Simulation summary

According to hybrid DFT (HSE06), an O vacancy near the interface of nitrided SiO2 on 4H-SiC(11-20) (2.6 Å from interface 1 in a-SiO₂, coordinated by 2 Si) (remark: one site in one model; one charge is only metastable; its rebonding leaves an atom further out short of a bond; not converged with the cell's size; this method missed its lab check; includes rebonding) has a ΔQ between the relaxed geometries of charge states +2 and 0 of 18.5 amu^½ Å. According to HISS, the S_{C}–Cᵢ pair in 4H-SiC (k-type C site, M = 1 μB (q = +3), M = 0 μB (q = +2), metastable structure at q = +2) (remark: the pair isn't bound at some charges) has a mass-weighted atomic displacement between the relaxed +3 and +2 charge states of 2.04 amu^½ Å and a largest atomic displacement between the +3 and +2 charge states of 0.44 Å. According to DD-r2SCAN, Cl_{O} in α-Al₂O₃ (total magnetic moment 1 μB for q = 0 and 0 μB for q = -1) (remark: one charge is never the lowest (negative U)) has a mass-weighted atomic displacement between the relaxed 0 and -1 charge states of 2.06 amu^½ Å and a largest atomic displacement between the 0 and -1 charge states of 0.22 Å. At the hybrid DFT (HSE06) level, the Al_{Ga}–Va_{Ga} pair in monoclinic ZnGaInO₄ [No. 10] (ordered-cation model, N↑ − N↓ equivalent to 0 μB at q = -1 and 1 μB at q = -2, q = -1 not in its lowest-energy configuration but a metastable one) (remark: one charge is never the lowest (negative U); a lower electronic state was found) shows a mass-weighted atomic displacement between the relaxed -1 and -2 charge states of 1.68 amu^½ Å and a largest atomic displacement between the -1 and -2 charge states of 0.10 Å. According to DFT (r2SCAN), the C_{Si}–Clᵢ pair in Si-I (total magnetic moment 1 μB for q = 0 and 0 μB for q = -1, metastable configuration at q = 0) (remark: it has rearranged away from the named sites) has a mass-weighted atomic displacement between the relaxed 0 and -1 charge states of 2.88 amu^½ Å and a largest atomic displacement between the 0 and -1 charge states of 0.43 Å. According to DD-r2SCAN, the F_{O}–Ti_{Hf} pair in monoclinic HfO₂ [No. 14] (O site, CN = 3 (Hf), d_avg = 2.08 Å, M = 1 μB (q = 0), 2 μB (q = -1)) has a mass-weighted atomic displacement between the relaxed 0 and -1 charge states of 1.45 amu^½ Å and a largest atomic displacement between the 0 and -1 charge states of 0.12 Å. According to hybrid DFT (HSE06), an O vacancy near the Al₂O₃/In-terminated InAs(001) interface (4.5 Å into the amorphous Al2O3 from interface 2, the lower cation-terminated (001) face of InAs against Al2O3, at a site bonded to 3 Al) (remark: one site in one model; one charge is only metastable; includes a wider rearrangement of the stack; a nearby site is lower; a lower state of another sort isn't counted; a lower structure may be missing; this method missed its lab check; includes rebonding) has a ΔQ between the relaxed geometries of charge states +2 and +1 of 19.0 amu^½ Å. At the hybrid DFT (HSE06) level, missing N atom near the interface of an Al₂SiO₅ film on GaN(0001) (0.8 Å inside GaN from its N-polar (0001̄) interface with Al₂SiO₅ (interface 2), bonded to 3 Ga and 1 Si) (remark: one site in one model; includes a wider rearrangement of the stack; this method missed its lab check; includes rebonding) shows a ΔQ between the relaxed geometries of charge states +3 and +1 of 7.9 amu^½ Å.